Computed values

Q: What does r2SCAN+rVV10 give for Gd7Ni2Te2 (Imm2)?
A: The energy of formation is -0.71 eV per atom.